Cd4S5Te2Zn3 in R3m (P = 1.5 GPa) was studied in PET-MAD-S 1.6 (machine-learned potential) (remark: without LO-TO splitting), where its highest zone-center phonon equals 331 cm-1.

In2MgSrZn2 in P-3m1 was studied in PET-OMAD-S (machine-learned potential), where its volume equals 23.0 Å³/atom.

Hf4N in Pm-3m was studied in MACE-MPA-0 (machine-learned potential), where its lowest optical phonon at the zone centre (negative if imaginary) equals 73.07 cm⁻¹.

Within DFT-r2SCAN, Cu3O2S2Sr in Amm2 is found to have a density of states within about 0.4 eV of the Fermi level of 0.322 states/eV per atom and a highest zone-centre vibration of the computed cell of 432.4 cm⁻¹.

LaRuSr in Cmcm was studied in MACE-MPA-0 (machine-learned potential), where its bulk modulus equals 33 GPa.

As2S6Ti in R3 (+1.5% isotropic strain within the (0001) plane) was studied in rVV10, where its volume equals 25.1 Å³/atom.

Within DFT-PBEsol, CIn2NSc6 in Fm-3m is found to have a formation energy of -1.00 eV/atom.

B2 RhY in Pm-3m was studied in PET-OMAD-S (machine-learned potential), where its longitudinal speed of sound in a polycrystal equals 4.295 km/s, its transverse speed of sound in a polycrystal equals 1.948 km/s and its elastic Debye temperature equals 243.8 K.

Within PET-OMat-S (machine-learned potential), Hf3Sn8Ti in P422 is found to have a bulk modulus of 59 GPa.

Within N12, FrCs3I4 in Cmmm is found to have a computed smallest direct gap of 3.819 eV.

Within HISS, GeHf2Si in Pmn21 is found to have a density of states within about 0.4 eV of the Fermi level of 0.178 states/eV per atom, a shear modulus (Hill average) of 95.49 GPa, a Young's modulus (Hill average) of 238.2 GPa, a highest zone-centre vibration of the computed cell of 367.9 cm⁻¹, an energy of mixing from HfSi and HfGe in the Pnma structure of 9.539 meV/atom and a Poisson's ratio (Hill average) of 0.247.

Within optB86b-vdW, GeNbNi in I4/mmm is found to have a density of states within about 0.2 eV of the Fermi level of 0.714 states/eV per atom and an energy relative to the P4/nmm structure of -0.18 meV/atom.

Within HSE06+D3(BJ), MoOS7W3 in Pm is found to have a hole mass (harmonic mean over directions) of 0.583 m_e, a shear modulus (Hill average) of 57.28 GPa, a Young's modulus (Hill average) of 138.5 GPa, a highest zone-centre vibration of the computed cell of 598.1 cm⁻¹, an energy of mixing from W3MoS8 and W3MoO8 in the Pmm2 structure of 46.52 meV/atom and a Poisson's ratio (Hill average) of 0.209.

Within r2SCAN+D3(BJ)-ATM, Ag2S4SiZn in I-4 (uniaxial strain ∥ [110]: +1.6%, transverse dimensions constant) is found to have a computed smallest direct gap of 2.272 eV. Experiment gives unstrained Ag2S4SiZn (Pc) an optical gap of 3.28 eV.

Cu3SbTe4 in P-43m was studied in DFT-HSE06, where its computed band gap equals 0.00 eV.

Within DFT-PBEsol, N5Sc3Y2 in R3m is found to have an electron effective mass of 0.89 m_e.

Within HISS, TiAgIn in F-43m (remark: doubtful: the gap is so narrow that the bands may be crossed or inverted) is found to have a computed band gap of 0.14 eV.

Within DFT-PBEsol, BaCu2SnS2Se2 in C2 is found to have a density of 5.235 g/cm³, a mean distance to the nearest neighbour of 2.439 Å, a lattice constant a of 10.18 Å, a lattice constant b of 7.388 Å, a lattice constant c of 6.584 Å and a β of the conventional cell of 129.2 °.

Within PET-OMat-S (machine-learned potential), AsCrF6 in R-3 is found to have a lowest optical phonon at the zone centre (negative if imaginary) of 85.01 cm⁻¹.

Within PET-OMAD-S (machine-learned potential), SrAgCuZn in R3m is found to have an elastic constant C44 of 13.65 GPa, a Poisson's ratio (Hill average) of 0.298, a longitudinal speed of sound in a polycrystal of 3.425 km/s, a transverse speed of sound in a polycrystal of 1.835 km/s and an elastic Debye temperature of 218.3 K.

Within DFT-r2SCAN, As5BIn4 in I-4 (remark: without LO-TO splitting) is found to have a highest zone-center phonon of 532 cm-1.

Within DFT-HSE06, La2MoN6W in Pm is found to have a density of 8.169 g/cm³, a mean distance to the nearest neighbour of 1.982 Å, a lattice constant a of 5.678 Å, a lattice constant b of 3.910 Å, a lattice constant c of 5.875 Å and a β of the conventional cell of 90.77 °.

Within MS0, FePt2V in P4/mmm (remark: doubtful: it includes the strain energy of another functional's geometry) is found to have a formation energy of -0.64 eV/atom.

Within MACE-MPA-0 (machine-learned potential), Ca2SiO4 in C2/c is found to have an energy relative to the Pnma structure of 57.44 meV/atom.

Within DFT-PBEsol, Co2CuNb3 in P-3m1 (under uniaxial strain of -2% in the [11-20] direction) is found to have a volume of 13.9 Å³/atom.

SnGeN2 in I-42d (on the lattice of ZnGeN2) was studied in WC, where its computed band gap equals 0.00 eV.

ScNb2B6 in P6/mmm was studied in DFT-PBEsol, where its elastic constant C33 equals 451.2 GPa, its elastic constant C44 equals 261.4 GPa, its Poisson's ratio (Hill average) equals 0.160, its longitudinal speed of sound in a polycrystal equals 9.960 km/s, its transverse speed of sound in a polycrystal equals 6.336 km/s and its elastic Debye temperature equals 990.2 K.

CaScZn4 in Pmmm was studied in DFT-HSE06, where its formation energy equals -0.27 eV/atom.

Within GLLB-SC, PtS6SnZr in P3m1 (shear strain of +0.75% between the [11-20] and [1-100] directions) is found to have a computed smallest direct gap of 2.035 eV.

Ag2IrMg6 in P-3m1 was studied in LAK, where its computed band gap equals 0.00 eV.

Within MACE-MPA-0 (machine-learned potential), AuCaO2 in C2/m is found to have a lowest optical phonon at the zone centre (negative if imaginary) of 70.11 cm⁻¹.

PtPdTe3S in P3m1 was studied in rev-vdW-DF2, where its volume equals 23.7 Å³/atom.